| compound | symmetry | system | theory | result |
|---|---|---|---|---|
| BaVO6As | P21/c | (0 1 1) facet, terminated by O over O and BaAs | r2SCAN | theoretical gap at face 2.56 eV |
| BiBa2SbO6 | C2/m | point defect F_O, 8j site at (0.03, 0.27, 0.3), most favorable growth conditions for the defect | r2SCAN with HSE06 band edges | formation energy with Fermi level at valence band top (charge +1) -0.60 eV; formation energy with Fermi level at valence band top (charge -1) 4.30 eV |